Crystal	Space group	Case	Functional	Remark	Result
trigonal ordered Ga0.5Al0.5Te0.125Se0.875	#156	-	PET-MAD-S 1.6+D3(BJ) (machine-learned potential)	-	volume 25.3 Å³ per atom
trigonal BaTiTa2O8 (barium titanium tantalum oxide)	#164	on the lattice of BaTiV2O8	PET-OMAD-S (machine-learned potential)	-	lowest optical phonon at the zone centre (negative if imaginary) -126.5 cm⁻¹
In4AlN2Sb3	R3m	on the lattice of In4AlN2As3	HSE06	-	computed band gap 0.00 eV
monoclinic MnHgCl2 (manganese mercury chloride)	#12	+0.8% biaxial strain in the (010) plane	TASK	-	largest spin moment on one atom 4.604 μB
tetragonal Zr-Ru-Al compound ZrRu4Al3	#123	-	MACE-MPA-0 (machine-learned potential)	without LO-TO splitting	highest zone-center phonon 319 cm⁻¹
orthorhombic Ag-Pt compound Ag3Pt5	#38	on the lattice of Ag3Au5	PBEsol	-	lowest optical phonon at the zone centre (negative if imaginary) 40.34 cm⁻¹
Zr3SeS5	R3	-	optB88-vdW	-	volume 23.1 Å³ per atom
cubic Pd-Al compound PdAl2	#225	-	PBEsol	-	lowest optical phonon at the zone centre (negative if imaginary) 242.6 cm⁻¹
RhPd	P3m1	-	r2SCAN	-	volume 14.3 Å³ per atom
orthorhombic ordered Hg0.25Cd0.75S0.5Se0.5	#25	-	PBEsol	doubtful: the gap is so narrow that the bands may be inverted	electron effective mass 0.04 electron masses
cubic Co2AlSi (cobalt aluminum silicide)	#225	+0.8% biaxial strain in the (110) plane	TPSS	-	density of states within about 0.2 eV of the Fermi level 0.285 states/eV per atom; mean Fermi velocity 6.226 10⁵ m/s; spin polarisation near the Fermi level 62.39 %; largest spin moment on one atom 0.629 μB
hexagonal Ni2Ge (nickel germanide)	#194	-	r2SCAN	without LO-TO splitting	highest zone-center phonon 297 cm⁻¹
trigonal Cu3O (copper oxide)	#162	-	SevenNet-l3i5 (machine-learned potential)	doubtful: it relaxed to a cell whose proportions differ from the given one's by over 8%	volume 10.9 Å³ per atom
Ba3OTe2	P-3m1	-	WC	-	computed smallest direct gap 1.617 eV
hexagonal MgTi4InN2 (magnesium titanium indium nitride)	#187	-	PBEsol	-	formation energy -1.13 eV per atom
hexagonal NaNbO2 (sodium niobium oxide)	#194	-	PBEsol	-	highest zone-centre vibration of the computed cell 685.0 cm⁻¹
tetragonal ordered SrCdSi0.5Ge0.5	#99	on the lattice of Sr2Mg2SiGe	PBEsol	-	density of states within about 0.2 eV of the Fermi level 0.214 states/eV per atom
monoclinic Fr2Na3Cl5 (francium sodium chloride)	#12	-	r²SCAN+D3(BJ)-ATM	doubtful: it includes the strain energy of another functional's geometry	formation energy -2.14 eV per atom
La4O	Pm-3m	-2.4% biaxial strain in the (110) plane	PBEsol	without LO-TO splitting	highest zone-center phonon 327 cm⁻¹
SnSi2	I41/amd	-	MGGAC	-	computed smallest direct gap 0.694 eV
PbTiS2Se2	P3m1	-	r²SCAN+rVV10	-	lowest optical phonon at the zone centre (negative if imaginary) 13.47 cm⁻¹
cubic Ti-Ag-Cu compound TiAgCu4	#216	-	LDA	doubtful: it includes the strain energy of another functional's geometry	formation energy -0.04 eV per atom
cubic Nb-Rh-Cu compound NbRhCu4	#216	-	r2SCAN	-	volume 12.7 Å³ per atom
rhombohedral ScInC (scandium indium carbide)	#166	-	r2SCAN	doubtful: the cells may differ in a second way, such as a distortion that only some of them made, so their differences needn't come from the stated change	density of states within about 0.2 eV of the Fermi level 0.270 states/eV per atom; Drude plasma energy (mean over directions) 4.171 eV; Drude plasma energy (in the basal plane) 4.245 eV; Drude plasma energy (along c) 4.020 eV; resistivity times mean free path, ρλ (mean over directions) 18.68 10⁻¹⁶ Ω m²; resistivity times mean free path, ρλ (in the basal plane) 18.34 10⁻¹⁶ Ω m²
orthorhombic Y-Ag-Al compound Y4AgAl3	#47	-	PBEsol	-	elastic Debye temperature 310.0 K
Heusler HfPd2Sn	-	-	MS2	-	density of states within about 0.2 eV of the Fermi level 0.389 states/eV per atom; mean Fermi velocity 5.277 10⁵ m/s
tetragonal VNi2Si3 (vanadium nickel silicide)	#115	-	SevenNet-l3i5 (machine-learned potential)	-	shear modulus (Hill average) 41.56 GPa; Young's modulus (Hill average) 115.8 GPa; elastic constant C11 234.9 GPa; elastic constant C12 138.9 GPa; elastic constant C13 162.4 GPa; elastic constant C33 217.2 GPa
Ti6PtSn2	P-62m	-	HSEsol	-	density of states within about 0.2 eV of the Fermi level 0.591 states/eV per atom
orthorhombic Ti-Rh-Al compound Ti2RhAl5	#65	-	rev-vdW-DF2	-	formation energy -0.57 eV per atom
Mo3Ru2Ni	P-6m2	-	WC	-	density of states within about 0.2 eV of the Fermi level 0.867 states/eV per atom
W2Ta2S7Se	P3m1	-	HSE06+D3(BJ)	-	computed band gap 0.00 eV
tetragonal CdSiN2	#122	-2.4% biaxial strain in the (001) plane	SOGGA	-	computed smallest direct gap 2.404 eV